| Formula | Symmetry | System | Theory | Remark | Vacuum work function [eV] |
|---|---|---|---|---|---|
| tetragonal YHf4Co5(101) slab | P4/mmm | film 9.2 angstroms in thickness | HSE12s | - | 3.7 |
| monoclinic V9W(010) slab | P21/m | film 4.2 angstroms in thickness | WC | - | 4.3 |
| Sc4O | Cmce | (110) surface, 8.4 Å film | PBEsol | - | 2.9 |
| Ta3Nb4Rh | - | (110) film, approximately 9 Å thick, with Mo on the outermost Nb sites | HSE06 | - | 4.6 |
| RhCo3Pt | - | (11-20) film, slab thickness of about 8 Å | HISS | doubtful | 4.3 |
| Ca5Pd4Ag | P4/mmm | (101) surface, 10.3 Å film | r2SCAN | - | 3.3 |
| Mg4GaSn | P4/mmm | (101) surface, 11.4 Å film | r2SCAN | - | 3.7 |
| tetragonal Y3Au2Zn(110) slab | P4/mmm | film 12.6 angstroms in thickness | r2SCAN | - | 3.4 |
| trigonal CuZnTe2(11-20) slab | P3m1 | film 6.2 angstroms in thickness | r2SCAN | - | 5.5 |
| monoclinic Sc6As2S(110) slab | C2/m | film 14.1 angstroms in thickness | LDA | - | 3.5 |
| Ti2Pt3 | Cmcm | (010) surface, 4.7 Å film | HSE06 | doubtful | 4.6 |
| orthorhombic TaRhGe(010) slab | Pnma | film 7.7 angstroms in thickness | rev-vdW-DF2 | - | 4.9 |
| tetragonal Y2RhAl4Ge2(100) slab | I4/mmm | film 8.3 angstroms in thickness | WC | - | 3.7 |
| tetragonal Zr4NS(100) slab | I41md | film 7.9 angstroms in thickness | HISS | - | 3.2 |
| tetragonal ordered Mg0.5Zn0.5Hf0.5Zr0.5(110) slab | P4mm | film 10.9 angstroms in thickness | HISS+SOC | - | 3.8 |
| cubic TiVMoPt(110) slab | F-43m | film 8.7 angstroms in thickness | WC | - | 4.7 |
| trigonal ScAl2Si2(0001) slab | P-3m1 | film 6.2 angstroms in thickness | HSE12 | - | 4.2 |
| Ca3PdIn3Sn2 | P-62m | (10-10) surface, 19.6 Å film | r2SCAN+D3(BJ)-ATM | - | 3.5 |
| tetragonal Nb5Mo4Ru(110) slab | P4/mmm | film 6.8 angstroms in thickness | PBEsol | - | 4.7 |
| orthorhombic MoCoGe(001) slab | Pnma | film 6.9 angstroms in thickness | PBEsol | - | 4.4 |
| PtGaSi | - | (101) film, slab thickness of about 10 Å, indexed in the ordered cell, Ga atoms nearest the surface replaced with Sn | r2SCAN | - | 4.5 |
| BaPtIn3 | P4/nmm | (100) surface, 4.8 Å film | r2SCAN | - | 3.1 |
| Mg2Ti4CN | P-3m1 | (11-20) surface, 4.6 Å film | HSE06 | - | 3.4 |
| triclinic Au6Cu3Ga2(100) slab | P-1 | film 4.6 angstroms in thickness | HSE06 | doubtful | 4.7 |
| rhombohedral ordered Ba0.5Sr0.25Ca0.25(11-20) slab | R3m | film 4.2 angstroms in thickness | r2SCAN | - | 2.4 |
| orthorhombic Ti5WRu6(001) slab | Immm | film 6.5 angstroms in thickness | HSE06 | - | 4.6 |
| tetragonal Ta2VMo3(101) slab | P4/mmm | film 11.9 angstroms in thickness | r2SCAN | - | 3.7 |
| Ir3Rh | - | (111) film, approximately 9 Å thick, with Zr on the outermost Rh sites | rev-vdW-DF2 | - | 5.0 |
| rhombohedral PtAuAg2(11-20) slab | R-3m | film 4.2 angstroms in thickness | r2SCAN | - | 4.7 |
| CaLa2O2 | - | (101) film, about 12 Å thick (on the ordered crystal's own axes) | r2SCAN | - | 2.1 |
| TiCoAl | I4mm | (100) surface, 8.5 Å film | LDA | - | 4.1 |
| cubic Ti2WAl(110) slab | Fm-3m | film 8.9 angstroms in thickness | HSE12 | - | 4.7 |